Computed values

TaRh4Al5 [#123]
functional: r²SCAN
mass per unit volume: 8.71 g/cm^3
formation energy ΔEcp relative to the most competing phases: 20 meV per atom
cohesive energy (E_coh): 5.75 eV per atom
density of states at the Fermi energy: 0.27 per eV per atom

ZrNi3Ge2 [C2/m]
functional: r²SCAN
mass per unit volume: 8.25 g/cm^3
formation energy ΔEcp relative to the most competing phases: 16 meV per atom
cohesive energy (E_coh): 5.11 eV per atom
density of states at the Fermi energy: 0.51 per eV per atom

Nb5Al3 [#140]
functional: r²SCAN
mass per unit volume: 6.58 g/cm^3
formation energy ΔEcp relative to the most competing phases: 48 meV per atom
cohesive energy (E_coh): 5.68 eV per atom
density of states at the Fermi energy: 0.55 per eV per atom

ZrRh2Cu [#123]
functional: r2SCAN+rVV10
mass per unit volume: 10.23 g/cm^3
formation energy ΔEcp relative to the most competing phases: -32 meV per atom
cohesive energy (E_coh): 6.06 eV per atom
density of states at the Fermi energy: 0.72 per eV per atom

Bi3Sb [#160]
functional: rev-vdW-DF2
mass per unit volume: 8.93 g/cm^3
formation energy ΔEcp relative to the most competing phases: 13 meV per atom
density of states at the Fermi energy: 0.09 per eV per atom

Na2Cu2ThSe4 [#12]
functional: r²SCAN
mass per unit volume: 5.69 g/cm^3
formation energy ΔEcp relative to the most competing phases: 25 meV per atom
cohesive energy (E_coh): 4.10 eV per atom

CaGa4 [#139]
functional: r²SCAN
mass per unit volume: 5.34 g/cm^3
formation energy ΔEcp relative to the most competing phases: -26 meV per atom
cohesive energy (E_coh): 3.11 eV per atom
density of states at the Fermi energy: 0.15 per eV per atom

RbSr2BiO5 [Pnma]
functional: r²SCAN
mass per unit volume: 5.74 g/cm^3
formation energy ΔEcp relative to the most competing phases: 28 meV per atom
cohesive energy (E_coh): 4.38 eV per atom

Zr5Pb3Sn [#193]
functional: r²SCAN
mass per unit volume: 9.57 g/cm^3
formation energy ΔEcp relative to the most competing phases: -6 meV per atom
cohesive energy (E_coh): 4.91 eV per atom
density of states at the Fermi energy: 0.49 per eV per atom

NaCl-type ScC
functional: r²SCAN
mass per unit volume: 3.70 g/cm^3
cohesive energy (E_coh): 6.07 eV per atom
density of states at the Fermi energy: 0.675 per eV per atom
experiment: density 3.59 g/cm³

Os3AlSi2 [#123]
functional: r²SCAN
mass per unit volume: 14.05 g/cm^3
formation energy ΔEcp relative to the most competing phases: -1 meV per atom
cohesive energy (E_coh): 6.65 eV per atom
density of states at the Fermi energy: 0.36 per eV per atom

Gd3HgC [Pm-3m]
functional: r²SCAN
mass per unit volume: 9.38 g/cm^3
formation energy ΔEcp relative to the most competing phases: 18 meV per atom
cohesive energy (E_coh): 4.45 eV per atom
density of states at the Fermi energy: 0.48 per eV per atom

Ta4H3Se2S6 [P-6m2]
functional: r²SCAN
mass per unit volume: 6.85 g/cm^3
formation energy ΔEcp relative to the most competing phases: 1 meV per atom
cohesive energy (E_coh): 5.10 eV per atom

Mg2HfO4 [#12]
functional: r²SCAN
mass per unit volume: 5.42 g/cm^3
formation energy ΔEcp relative to the most competing phases: 90 meV per atom
cohesive energy (E_coh): 6.26 eV per atom

Ag2Au3 [#83]
functional: r2SCAN+rVV10
mass per unit volume: 15.70 g/cm^3
formation energy ΔEcp relative to the most competing phases: 0 meV per atom
cohesive energy (E_coh): 3.63 eV per atom
density of states at the Fermi energy: 0.25 per eV per atom

Fe3O4 [#74]
functional: r2SCAN+U
mass per unit volume: 5.11 g/cm^3
experiment: Fe3O4 (Fd-3m): density 5.18 g/cm³ (298 K)

LiNi5Ge3 [#193]
functional: r²SCAN
mass per unit volume: 8.13 g/cm^3
formation energy ΔEcp relative to the most competing phases: 49 meV per atom
cohesive energy (E_coh): 4.30 eV per atom
density of states at the Fermi energy: 0.49 per eV per atom

MoIn15As16 [Fmm2]
functional: r2SCAN+rVV10
mass per unit volume: 5.60 g/cm^3
formation energy ΔEcp relative to the most competing phases: 78 meV per atom
cohesive energy (E_coh): 3.24 eV per atom
density of states at the Fermi energy: 0.10 per eV per atom

Ba2SrPd [#71]
functional: r²SCAN
mass per unit volume: 3.98 g/cm^3
formation energy ΔEcp relative to the most competing phases: -11 meV per atom
cohesive energy (E_coh): 2.86 eV per atom
density of states at the Fermi energy: 0.53 per eV per atom

YPd4Si2 [#136]
functional: r²SCAN
mass per unit volume: 8.33 g/cm^3
formation energy ΔEcp relative to the most competing phases: 32 meV per atom
cohesive energy (E_coh): 5.13 eV per atom
density of states at the Fermi energy: 0.45 per eV per atom

AlGe [#61]
functional: r²SCAN
mass per unit volume: 4.10 g/cm^3
formation energy ΔEcp relative to the most competing phases: 58 meV per atom
cohesive energy (E_coh): 3.68 eV per atom

Cu2Mn3O8 [C2/m]
functional: r2SCAN+U
mass per unit volume: 5.31 g/cm^3
formation energy ΔEcp relative to the most competing phases: 5 meV per atom
experiment: density 5.23 g/cm³ (monoclinic, single crystal, directly measured density, not X-ray)

BaRh2Ge4S6 [#61]
functional: r²SCAN
mass per unit volume: 5.27 g/cm^3
formation energy ΔEcp relative to the most competing phases: 13 meV per atom
cohesive energy (E_coh): 4.43 eV per atom
experiment: BaRh2Ge4S6 (orthorhombic): density 5.36 g/cm³ (calculated from X-ray cell)

Zr3TaSe8 [#166]
functional: r2SCAN+D4
mass per unit volume: 5.89 g/cm^3
formation energy ΔEcp relative to the most competing phases: 37 meV per atom
density of states at the Fermi energy: 0.36 per eV per atom